Computed values

Within PBEsol, the band of the O-H stretch of weakly hydrogen-bonded OH bonded to Si (2 modes per cell) at the reacting site after the step O-H* + SiMe3(NMe2) → O-SiMe3* + HNMe2 on α-cristobalite SiO2(101) with a single-silanol density of 4.9 nm⁻² (1.6 nm² supercell) (remark: such values missed their lab check in r2SCAN+rVV10; the product may have lower forms) is found to have a harmonic wavenumber (intensity-weighted mean) of 3612 cm-1.

Ge on Zn's site in zinc-blende ZnSe (space group F-43m) (neutral) was studied in r²SCAN, where its distance from Ge to Se (the 4 nearest Se) equals 2.68 Å and its stretching force constant between Ge and Se (the 4 nearest Se) equals 3.5 eV/Å².

Within r2SCAN+rVV10//rev-vdW-DF2, the reaction Si2H6* → SiH3SiH2* + H* on Si-terminated IrSi(011) (axes b < a < c) precovered with 2.5 CH2CHCH2 per nm² (1.57 nm² surface supercell) (remark: not checked against measurements; it may split as it lands) is found to have a reaction energy (each species adsorbed separately) of -2.32 eV.

Within r2SCAN+rVV10, one Ca atom on free-standing graphene with a divacancy whose 4 rim atoms are alternately substituted by N and O (where the atom settles on the sheet) (remark: this method missed its lab check) is found to have a distance from the sheet's mid-plane of 1.20 Å.